Calculated properties

Calculations on the decomposition of surface-bound Si2Cl6 to 2 surface-bound SiCl3 fragments on cobalt/silicon-terminated CoSi2(110) with rev-vdW-DF2 (remark: DFT didn't follow the whole path) yield a breaking Si–Si bond length in the transition state of 2.40 Å, a ν_imag of the transition state (magnitude, slab frozen) of 22 cm^-1, a q_ads(TS), net Bader charge of -0.32 e and a ZPE correction to Ea,fwd of -0.02 eV.